Compound & System & Method & Bader charge q of the nickel atom [e] & sum of the Bader charges of the ligands [e] & Ni atom outward displacement [Å] & Smallest bond length linking the nickel atom to the surface [Å] & Number of bonds still linking the Ni atom to the surface \\
\hline
NiCl2(10-14) facet & top Ni atom (originally bonded to 5 Cl) carrying 1 dmae (the surface has 1 Cl fewer; dmae = 2-dimethylaminoethoxide), surface unit cell of 1.44 nm² & r²SCAN+rVV10 & 1.15 & -0.46 & 0.22 & 2.35 & 4 \\